When a Cl_O center in MgBaTe2O7 in #40 (site 8c at 0.01 0.34 0.81) is calculated with r2SCAN with HSE06 band edges, the transition level above valence band (+1/-1) is 2.68 eV and the transition level below conduction band (+1/-1) is 1.13 eV.
When N on S's site in Cu2Ga2SeS3 in C2 (site 2b at 0 0.24 0.5) is calculated with r2SCAN with HSE06 band edges (remark: further charges may be stable), the transition level above valence band (0/-1) is 0.38 eV and the transition level below conduction band (0/-1) is 1.55 eV.
We ran hybrid DFT (HSE06) on a Ba_i center in Au2BaO4 in #88 (remark: further charges may be stable) and found that its transition level above valence band (+2/0) is 1.48 eV and its transition level below conduction band (+2/0) is 1.62 eV.
When Sn on In's site in SrLaInO4 in Pca21 is calculated with r2SCAN with HSE06 band edges (remark: further charges may be stable), the transition level above valence band (+1/-1) is 3.79 eV and the transition level below conduction band (+1/-1) is 0.51 eV.